Calculated properties

Within r2SCAN+rVV10, a C atom (in C4H10Al; bonded to 3 H and C; one of 2 alike) of the adsorbed product of the step O-H* + AlEt3 → O-AlEt2* + C2H6 on hydroxylated monoclinic ZrO2(001), with 7.5 bridging OH per nm² (coverage 0.93 per nm²) (remark: the product may have lower forms) is found to have a d_min(C–H) of 1.09 Å, a longest C–H bond of 1.10 Å, a carbon–carbon bond length of 1.54 Å and a vertical position with respect to the top non-H surface atom prior to adsorption of 2.7 Å.
Within r2SCAN+rVV10, a C atom (bonded to 2 H, O and C) of intact adsorbed EtOH on clean Cu2O(111) (coverage 0.81 per nm²) (remark: another termination may be more stable; the surface is metastable, as it has a lower form; includes a rearrangement of the slab) is found to have a d_min(C–H) of 1.09 Å, a longest C–H bond of 1.10 Å, a C-O bond distance of 1.45 Å, a carbon–carbon bond length of 1.50 Å and a vertical position with respect to the top non-H surface atom prior to adsorption of 2.2 Å.
Within r2SCAN+rVV10, a C atom (bonded to 3 H and N; one of 4 alike) of intact adsorbed Hf(NEtMe)4 on bare Cu(111) slab (coverage 0.67 per nm²) is found to have a d_min(C–H) of 1.09 Å, a longest C–H bond of 1.10 Å, a C-N bond distance of 1.46 Å and a vertical position with respect to the top non-H surface atom prior to adsorption of 2.8 Å.
Within r2SCAN+rVV10, a C atom (in C4H12N2Sn; bonded to 3 H and N; one of 4 alike) of the adsorbed product of the step O-H* + O-Sn(NMe2)3* → (O)2Sn(NMe2)2* + HNMe2 (earlier: Sn(NMe2)4 binds at O-H and loses NMe2 as HNMe2) on amorphous InGaZnO4 with a surface OH density of 6.9 nm⁻² (coverage 0.86 per nm²) (remark: one small patch, and a learned potential made the glass; the surface is metastable, as it has a lower form; the product may have lower forms) is found to have a d_min(C–H) of 1.09 Å, a longest C–H bond of 1.10 Å, a C-N bond distance of 1.45 Å and a vertical position with respect to the top non-H surface atom prior to adsorption of 2.7 Å.
A C atom (in C7H12NOZr; bonded to 3 H and N; one of 2 alike) of the adsorbed product of the step O-Zr(C5H5)(NMe2)2* + H2O → O-Zr(C5H5)(NMe2)(OH)* + HNMe2 (earlier: ZrCp(NMe2)3 binds at O-H and loses NMe2 as HNMe2) on amorphous Ta2O5 with a surface OH density of 4.7 nm⁻² (coverage 0.79 per nm²) was studied in r2SCAN+rVV10 (remark: one small patch, and a learned potential made the glass; the surface is metastable, as it has a lower form; the product may have lower forms), where its d_min(C–H) equals 1.09 Å, its longest C–H bond equals 1.10 Å, its C-N bond distance equals 1.44 Å and its vertical position with respect to the top non-H surface atom prior to adsorption equals 1.7 Å.
A C atom (in C4H12O4Ti; bonded to 3 H and O; C-O 1.40 Å; one of 3 alike) of reacted Ti(OMe)4 (turned into C4H13O5Ti (with OH from the slab, on Si)) on Si(100)-(2×1) with one OH and one H coadsorbed on each dimer in a non-alternating arrangement along the row (coverage 0.85 per nm²) was studied in r2SCAN+rVV10 (remark: the surface is metastable, as it has a lower form; other products may be lower), where its d_min(C–H) equals 1.09 Å, its longest C–H bond equals 1.10 Å and its vertical position with respect to the top non-H surface atom prior to adsorption equals 2.7 Å.
A C atom (bonded to 3 H and C; 1.6 Å above the adsorbate-free surface's top heavy atom) of intact adsorbed Hf(NEt2)4 on OH-terminated m-HfO2(-111) (terminal OH: 2.3 nm⁻², bridging OH: 2.3 nm⁻²) (coverage 0.57 per nm²) was studied in r2SCAN+rVV10 (remark: at best metastable, as a reacted form is lower), where its d_min(C–H) equals 1.09 Å, its longest C–H bond equals 1.10 Å and its carbon–carbon bond length equals 1.53 Å.
Within r2SCAN+rVV10, a C atom (in a molecule with no bond to the surface; bonded to 3 H and N; one of 6 alike) of intact adsorbed SiH(NMe2)3 on hydroxylated α-Al2O3(0001) termination with 15.3 μ-OH/nm² (coverage 0.73 per nm²) is found to have a d_min(C–H) of 1.09 Å, a longest C–H bond of 1.10 Å, a C-N bond distance of 1.47 Å and a vertical position with respect to the top non-H surface atom prior to adsorption of 2.8 Å.
Within r2SCAN+rVV10, a C atom (in C2H6Al; bonded to 3 H and Al; C-Al 1.98 Å) of the adsorbed product of the step AlMe3 → AlMe2* + Me* on clean rutile TiO2(110) surface (coverage 0.87 per nm²) (remark: the product may have lower forms) is found to have a d_min(C–H) of 1.09 Å, a longest C–H bond of 1.10 Å and a vertical position with respect to the top non-H surface atom prior to adsorption of 1.7 Å.
Within r2SCAN+rVV10, a C atom (bonded to 3 H and B, and to Ir of the surface; one of 3 alike) of intact adsorbed BMe3 on bare Ir(111) (coverage 0.98 per nm²) (remark: at best metastable, as a reacted form is lower) is found to have a d_min(C–H) of 1.09 Å, a longest C–H bond of 1.17 Å, a C-B bond distance of 1.61 Å, an interatomic distance of the C-Ir bond (adsorbate to substrate) of 2.37 Å and a vertical position with respect to the top non-H surface atom prior to adsorption of 2.5 Å.
A C atom (bonded to 3 H and Al, and to W of the surface) of intact adsorbed AlMe2Cl on bare W(110) slab (coverage 0.88 per nm²) was studied in r2SCAN+rVV10 (remark: at best metastable, as a reacted form is lower), where its d_min(C–H) equals 1.09 Å, its longest C–H bond equals 1.11 Å, its C-Al bond distance equals 2.04 Å, its interatomic distance of the C-W bond (adsorbate to substrate) equals 2.51 Å and its vertical position with respect to the top non-H surface atom prior to adsorption equals 2.6 Å.
Within r2SCAN+rVV10, a C atom (bonded to 3 H and C; one of 3 alike) of intact adsorbed NEt3 on bare Co(0001) (coverage 1.19 per nm²) is found to have a d_min(C–H) of 1.09 Å, a longest C–H bond of 1.10 Å, a carbon–carbon bond length of 1.51 Å and a vertical position with respect to the top non-H surface atom prior to adsorption of 3.1 Å.
A C atom (in C7H17HfN2O2; bonded to 2 H, N and C; one of 2 alike) of the adsorbed product of the step O-Hf(NEtMe)3* + HCOOH → O-Hf(NEtMe)2(O2CH)* + HNEtMe (earlier: Hf(NEtMe)4 binds at O-H and loses NEtMe as HNEtMe) on α-cristobalite SiO2(101) with 4.9 single silanols per nm² (coverage 0.61 per nm²) was studied in r2SCAN+rVV10 (remark: the product may have lower forms), where its d_min(C–H) equals 1.09 Å, its longest C–H bond equals 1.10 Å, its C-N bond distance equals 1.47 Å, its carbon–carbon bond length equals 1.52 Å and its vertical position with respect to the top non-H surface atom prior to adsorption equals 1.8 Å.
Within r2SCAN+rVV10, a C atom (in C6H18N3Si; bonded to 3 H and N; C-N 1.45 Å) of reacted SiH(NMe2)3 (split into C6H18N3Si (on Pt) and H (on Pt)) on bare Pt(111) slab (coverage 0.94 per nm²) (remark: other products may be lower) is found to have a d_min(C–H) of 1.09 Å, a longest C–H bond of 1.10 Å and a vertical position with respect to the top non-H surface atom prior to adsorption of 3.6 Å.
Within r2SCAN+rVV10, a C atom (in C2H4; bonded to 2 H and C, and to 2 Ta of the surface; one of 2 alike) of the adsorbed product of the step Et* → CH2=CH2* + H* (earlier: Et is adsorbed alone) on bare Ta(110) slab (coverage 0.81 per nm²) (remark: the product may have lower forms) is found to have a d_min(C–H) of 1.10 Å, a longest C–H bond of 1.14 Å, a carbon–carbon bond length of 1.53 Å, a d_min(C_ads–Ta_surf) of 2.24 Å, a distance from C to the farthest surface Ta atom bonded to it of 2.43 Å and a vertical position with respect to the top non-H surface atom prior to adsorption of 1.8 Å.
A C atom (in C2H5O; bonded to 3 H and C) of reacted EtOH (split into C2H5O (on Y) and H (on O)) on hydroxylated bixbyite Y2O3(111), with 3.1 bridging OH per nm² (coverage 0.52 per nm²) was studied in r2SCAN+rVV10 (remark: other products may be lower), where its d_min(C–H) equals 1.09 Å, its longest C–H bond equals 1.10 Å, its carbon–carbon bond length equals 1.53 Å and its vertical position with respect to the top non-H surface atom prior to adsorption equals 1.4 Å.
Within r2SCAN+rVV10, a C atom (bonded to 3 H and N; C-N 1.50 Å) of intact adsorbed Sn(NMe2)4 on bare β-Si3N4(0001) (coverage 0.67 per nm²) (remark: the surface is metastable, as it has a lower form) is found to have a d_min(C–H) of 1.08 Å, a longest C–H bond of 1.09 Å and a vertical position with respect to the top non-H surface atom prior to adsorption of 1.7 Å.
A C atom (in C6H18N3Zr; bonded to 3 H and N; one of 6 alike) of the adsorbed product of the step Zr(NMe2)4 → Zr(NMe2)3* + NMe2* on clean TiN(100) (coverage 0.86 per nm²) was studied in r2SCAN+rVV10 (remark: the program warned about the relaxation's electronic state; the product may have lower forms), where its d_min(C–H) equals 1.09 Å, its longest C–H bond equals 1.10 Å, its C-N bond distance equals 1.46 Å and its vertical position with respect to the top non-H surface atom prior to adsorption equals 2.8 Å.
Within r2SCAN+rVV10, a C atom (in C3H7Si; bonded to 2 H and Si, and to 3 Ti of the surface; one of 2 alike) of reacted SiMe3Cl (split into C3H7Si (on Ti), 2 × H (on Ti) and Cl (on Ti)) on bare Ti(0001) slab (coverage 0.84 per nm²) (remark: other products may be lower) is found to have a d_min(C–H) of 1.10 Å, a longest C–H bond of 1.15 Å, a C-Si bond distance of 1.94 Å, a d_min(C_ads–Ti_surf) of 2.24 Å, a distance from C to the farthest surface Ti atom bonded to it of 2.41 Å and a vertical position with respect to the top non-H surface atom prior to adsorption of 1.7 Å.